{"formula": "Bi2O3", "sg": "P-421c", "case": "+1% uniaxial strain along [110], other dimensions held", "xc": "PBEsol", "energy relative to the unstrained cell [meV/atom]": 0.125, "uniaxial stress, positive in tension [GPa]": 0.586}
{"formula": "B1 ZnO", "case": "-1.5% [111] uniaxial strain, lateral dimensions fixed", "xc": "r2SCAN", "energy relative to the unstrained cell [meV/atom]": 2.212, "uniaxial stress, positive in tension [GPa]": -4.897}
{"formula": "BaSr2Ti3O9", "sg": "P4/mmm", "case": "+3% biaxial strain parallel to (100), zero out-of-plane strain", "xc": "rigid-ion Morse (force field)", "energy relative to the unstrained cell [meV/atom]": 23.05, "mean in-plane stress, positive in tension [GPa]": 9.196}
{"formula": "beta-W", "case": "+2% [111] uniaxial strain, lateral dimensions fixed", "xc": "PBEsol", "energy relative to the unstrained cell [meV/atom]": 7.811, "uniaxial stress, positive in tension [GPa]": 8.796}
{"formula": "K2TeBr4I2", "sg": "C2/m", "case": "ε_biax = -3% in the (010) plane", "xc": "PET-MAD-S 1.6+D3(BJ) (machine-learned potential)", "energy relative to the unstrained cell [meV/atom]": 5.538, "mean in-plane stress, positive in tension [GPa]": -0.835}
{"formula": "Mg2CoSn", "sg": "P63/mmc", "case": "-0.5% biaxial strain in the (0001) plane", "xc": "PET-OMat-S (machine-learned potential)", "energy relative to the unstrained cell [meV/atom]": 0.531, "mean in-plane stress, positive in tension [GPa]": -0.936}
{"formula": "CSi7", "sg": "P-4m2", "case": "+3% [110] uniaxial strain, lateral dimensions fixed", "xc": "GFN1-xTB (tight binding)", "energy relative to the unstrained cell [meV/atom]": 8.250, "uniaxial stress, positive in tension [GPa]": 4.648}
{"formula": "HfTi4N5", "sg": "Immm", "case": "+1% uniaxial strain along [010]", "xc": "PET-OMat-S (machine-learned potential)", "energy relative to the unstrained cell [meV/atom]": 1.353, "uniaxial stress, positive in tension [GPa]": 4.285}
{"formula": "RbCuWO4", "sg": "I-4", "case": "+1.5% biaxial strain in the (001) plane", "xc": "PBEsol", "energy relative to the unstrained cell [meV/atom]": 0.817, "mean in-plane stress, positive in tension [GPa]": 0.689}
{"formula": "YScTi2V2Ir4", "sg": "C222", "case": "-4.5% biaxial strain parallel to (001), zero out-of-plane strain", "xc": "MACE-MPA-0 (machine-learned potential)", "remark": "doubtful: it relaxed to a cell whose proportions differ from the given one's by over 8%", "energy relative to the unstrained cell [meV/atom]": 84.86, "mean in-plane stress, positive in tension [GPa]": -18.28}
{"formula": "Sn2Ge5Se3Te4", "sg": "Cm", "case": "ε_biax = +1% in the (100) plane", "xc": "r2SCAN", "energy relative to the unstrained cell [meV/atom]": 1.346, "mean in-plane stress, positive in tension [GPa]": 0.855}
{"formula": "TaNbAs2", "sg": "Imm2", "case": "ε_biax = -2.4% in the (001) plane", "xc": "HSE06", "energy relative to the unstrained cell [meV/atom]": 22.93, "mean in-plane stress, positive in tension [GPa]": -8.452}
{"formula": "SrZrO3", "sg": "Cmcm", "case": "under +5.4% shear between [100] and [001]", "xc": "r2SCAN", "energy relative to the unstrained cell [meV/atom]": 11.11, "shear stress [GPa]": 4.707}
{"formula": "MnAg3", "sg": "P4/mmm", "case": "under +2.4% shear between [110] and [001]", "xc": "PET-OMat-S (machine-learned potential)", "energy relative to the unstrained cell [meV/atom]": 1.314, "shear stress [GPa]": 1.002}
{"formula": "Sr2Pd4As3Pb", "sg": "P-4m2", "case": "-2.25% biaxial strain in the (110) plane, other dimensions held", "xc": "MS-B86bl", "remark": "doubtful", "energy relative to the unstrained cell [meV/atom]": 14.29}
{"formula": "Pt4NiCu5", "sg": "P4/mmm", "case": "+2% biaxial strain in the (001) plane", "xc": "PBEsol", "energy relative to the unstrained cell [meV/atom]": 3.462, "mean in-plane stress, positive in tension [GPa]": 1.984}
{"formula": "UCo3", "sg": "R-3m", "case": "+4.5% biaxial strain parallel to (0001), zero out-of-plane strain", "xc": "CHGNet 0.3.0 (machine-learned potential)", "energy relative to the unstrained cell [meV/atom]": 51.22, "mean in-plane stress, positive in tension [GPa]": 12.23}
{"formula": "SrCaMg4Al4N8", "sg": "P1", "case": "ε_biax = +1.5% in the (001) plane", "xc": "vdW-DF2", "energy relative to the unstrained cell [meV/atom]": 4.252, "mean in-plane stress, positive in tension [GPa]": 3.586}
{"formula": "La2Mo2C3", "sg": "C2/m", "case": "ε_biax = +1.5% in the (100) plane", "xc": "optB88-vdW", "energy relative to the unstrained cell [meV/atom]": 3.936, "mean in-plane stress, positive in tension [GPa]": 2.369}
{"formula": "Pb6CdSTe6", "sg": "R3m", "case": "ε_biax = +1% in the (0001) plane", "xc": "PET-MAD-S 1.6 (machine-learned potential)", "energy relative to the unstrained cell [meV/atom]": 1.226, "mean in-plane stress, positive in tension [GPa]": 0.578}
{"formula": "Sr6AsP2At3", "sg": "C2/m", "case": "ε_[100] = +1%, uniaxial", "xc": "r2SCAN", "energy relative to the unstrained cell [meV/atom]": 0.538, "uniaxial stress, positive in tension [GPa]": 0.514}
{"formula": "FeNi2Au", "sg": "R-3m", "case": "ε_biax = -0.75% in the (0001) plane", "xc": "EAM (force field)", "energy relative to the unstrained cell [meV/atom]": 1.010, "mean in-plane stress, positive in tension [GPa]": -1.696}
{"formula": "SrSn2Se3", "sg": "Immm", "case": "ε_[010] = -1.2%, uniaxial", "xc": "r2SCAN", "energy relative to the unstrained cell [meV/atom]": 1.719, "uniaxial stress, positive in tension [GPa]": -1.571}
{"formula": "χ-WCo3", "case": "ε_biax = +0.8% in the (10-10) plane", "xc": "PET-OMat-S (machine-learned potential)", "energy relative to the unstrained cell [meV/atom]": 2.235, "mean in-plane stress, positive in tension [GPa]": 3.850}